Computed values

Task: estimate the vdW-DF2 result for monoclinic GaAl2Ag3O6 (C2/m).
Answer: electron effective mass 0.35 electron masses